Computed values

fluorine at a Σ5 coincidence-site-lattice symmetric tilt boundary in fcc Rh, (210) plane and [001] tilt axis, solute coverage 1.24 atoms/nm²; RPBE (remark: the same calculation in r2SCAN missed its lab check); strongest-binding-site segregation energy, relative to the most stable site in bulk Rh (negative if bound): -1.18 eV